## CF3COOH on unpassivated RuO2(110), coverage 0.85 per nm², intact
rev-vdW-DF2 results
remark: at best metastable, as a reacted form is lower in r2SCAN+rVV10
shortest O-Ru bond length between adsorbate and surface: 2.12 Å

## MeSO3H adsorbed on bare Ru(0001), coverage 0.99 per nm², intact
r2SCAN+rVV10 results
remark: at best metastable, as a reacted form is lower in r2SCAN+rVV10
shortest O-Ru bond length between adsorbate and surface: 2.29 Å
largest Δd(O-H) on adsorption: 0.055 Å
largest Δd(S-O) on adsorption: -0.052 Å
largest Δd(S-C) on adsorption: -0.015 Å

## hexafluoroacetylacetone (enol) adsorbed on bare RuAl(110), coverage 1.00 per nm², intact
r2SCAN+rVV10 results
shortest O-Ru bond length between adsorbate and surface: 2.20 Å
shortest C-Ru bond length between adsorbate and surface: 2.09 Å
shortest O-Al bond length between adsorbate and surface: 1.92 Å
largest Δd(C-O) on adsorption: 0.138 Å
largest C-C bond length change, adsorbed minus free molecule: 0.080 Å
largest Δd(O-H) on adsorption: -0.041 Å